La(SeO₄)Cl (C2/m) | r2SCAN | EFG tensor eigenvalue Vzz for Cl 3.15 ×10²¹ V/m² | Cl-site field-gradient asymmetry parameter 0.47 | Cl quadrupolar coupling constant CQ (absolute value) 6.22 MHz | highest Cl NQR frequency 3.22 MHz
C₇H₄N₂O₂ (P2₁2₁2₁) | r2SCAN+rVV10 | dNN(C–H) 1.08 Å | dNN(C–N) 1.17 Å | dNN(O–N) 1.22 Å
Cu₂Sn₃ (P6₃/mmc) | r2SCAN | stiffness coefficient c11 110 GPa | stiffness coefficient c12 68.1 GPa | stiffness coefficient c13 56.3 GPa | stiffness coefficient c33 122 GPa | stiffness coefficient c44 30.2 GPa
Cu₃Co(PO₄)₄ (Pm) | r2SCAN+U | magnetic moment per atom 0.00 Bohr magnetons per atom
FeRh2Zn (P4/mmm) | r2SCAN | real part of the dielectric constant at a wavelength of 633 nm 7.3 | ε″(633 nm) 26
Rb₂KAu₃Sb₂ (R-3m) | r2SCAN+rVV10 | in-plane (ab) hole effective mass 0.86 m_e | hole effective mass along c 0.35 m_e
BaAg2VSeS3 (P1) | HSE06 | theoretical bandgap 0.38 eV
La₁₂Co₅Pd (C2/m) | r2SCAN+rVV10 | La 5d electron count per atom (filled states) 2.2 | barycentre of the filled part of the La 5d band referenced to the Fermi energy -1.59 eV | La 4f electron count per atom (filled states) 0.2 | barycentre of the filled part of the La 4f band referenced to the Fermi energy -1.43 eV | Co 3d electron count per atom (filled states) 8.0 | barycentre of the filled part of the Co 3d band referenced to the Fermi energy -1.67 eV
C₁₄H₁₄B₂N₂O₁₂Pt (P-1) | r2SCAN+rVV10 | dNN(H–O) 0.97 Å | dNN(N–H) 1.05 Å | dNN(H–C) 1.08 Å | dNN(C–O) 1.22 Å | dNN(B–O) 1.35 Å | minimum C–C interatomic distance 1.38 Å
RbSc2Cl6 (C2/m) | r2SCAN+rVV10 | dNN(Sc–Cl) 2.51 Å | dNN(Rb–Cl) 3.22 Å
K2NiF4-type La₂NiO₄ | r2SCAN+U | La 5d electron count per atom (filled states) 1.2 | centroid of the occupied La 5d PDOS (E_VBM = 0) -3.41 eV | La 4f electron count per atom (filled states) 0.2 | centroid of the occupied La 4f PDOS (E_VBM = 0) -2.53 eV | Ni 3d electron count per atom (filled states) 8.2 | centroid of the occupied Ni 3d PDOS (E_VBM = 0) -2.86 eV
CsV₃O₈ (P2₁/m) | r2SCAN | E_form -2.54 eV/atom